DFT-HSE06 gives interstitial H next to interstitial H in monoclinic HfO2 [P21/c] (net spin 0 μB at charge 0 and 1 μB at charge -1) (remark: one charge is never the lowest (negative U); such values missed their lab check) a relaxation energy (charge 0, from the geometry of charge -1) of 1.54 eV.